First-principles data

According to r2SCAN, YPt2Au3 (Imm2) has a shear modulus of 52 GPa and a Young's modulus of 140 GPa.

At the r2SCAN level, Y3Al4 (Immm) shows a shear modulus of 52 GPa and a Young's modulus of 124 GPa.

According to r2SCAN, CdSiAsP (I212121) has a shear modulus of 38 GPa and a Young's modulus of 98 GPa.

According to r2SCAN, MgZn4O5 (P3m1) has a shear modulus of 44 GPa and a Young's modulus of 119 GPa.

At the r2SCAN level, tantalum oxyphosphate (Pnma) shows a shear modulus of 65 GPa and a Young's modulus of 172 GPa.

At the r2SCAN level, half-Heusler MgAuSn (F-43m) shows a shear modulus of 32 GPa and a Young's modulus of 85 GPa.

According to r2SCAN, FeB-type zirconium monogermanide has a shear modulus of 75 GPa and a Young's modulus of 190 GPa.

At the r2SCAN level, ErPdIn (P-62m) shows a shear modulus of 33 GPa and a Young's modulus of 88 GPa.

According to r2SCAN, La3MgN (Pm-3m) has a shear modulus of 36 GPa and a Young's modulus of 89 GPa.

At the r2SCAN level, Zr2GeTe (R3m) shows a shear modulus of 59 GPa and a Young's modulus of 148 GPa.

According to r2SCAN+U, MgCoTi(AsO4)3 (R3c) has a shear modulus of 48 GPa and a Young's modulus of 127 GPa.

According to r2SCAN+U, MgMnGe2O6 (C2/c) has a shear modulus of 62 GPa and a Young's modulus of 160 GPa.